DFT results

Crystal; Space group; measured; Theory; log-log slope of magnetic moment versus volume; Bulk modulus [GPa]
Sc3GaO; P63/mmc; -; DFT (r2SCAN); 2.30; 94.5
Al4TiSc5; P4/mmm, no. 123; -; DFT (r2SCAN); 1.04; 80.0
IrNiCa; Imma, no. 74; -; DFT (r2SCAN); 8.77; 137
Pt5Fe; P4/mmm, no. 123; -; DFT (r2SCAN); 1.82; 248
RhPd6Ag; P4/mmm; -; DFT (r2SCAN); 0.67; 175
Ir4VTi5; Pmma, no. 51; -; DFT (r2SCAN); 3.84; 198
PdEuSi; P213, no. 198; -; DFT (r2SCAN); 0.04; 80.8
Co4Zr5; C2/m, no. 12; -; DFT (r2SCAN); 29.2; 127
Fe2B; Fddd, no. 70; Fe2B (I4/mcm): bulk modulus 164 GPa; DFT (r2SCAN); 0.79; 234
Y4CoCu3; P4/mmm; -; DFT (r2SCAN); 1.04; 73.8
Al2CuPt2CrTi2; P-4m2, no. 115; -; DFT (r2SCAN); 11.3; 185
O2RuF5; Immm, no. 71; -; r2SCAN+rVV10; 0.06; 10.8
InAu2Ti2; P4/mbm, no. 127; -; DFT (r2SCAN); 2.05; 129
Co12GdB6; R-3m, no. 166; -; DFT (r2SCAN); 1.05; 219
Sr2CrPt3As4; P-4m2; -; DFT (r2SCAN); 0.58; 100
In4PtY5; P4/mmm, no. 123; -; DFT (r2SCAN); -0.06; 67.4